DFT results

clean Co(0001), surface Co atom (bonded to 9 Co, and to Mo of the adsorbate; 0.1 Å below the adsorbate-free surface's top heavy atom) beside intact adsorbed MoO2Cl2, coverage 1.19 per nm² / r2SCAN+rVV10 (remark: partly dissociated, with a bond stretched by over 18%; at best metastable, as a reacted form is lower) / smallest bonded Co–Co distance 2.34 Å / maximum Co–Co bond length 2.59 Å / Co–Mo bond length to the adsorbate 2.36 Å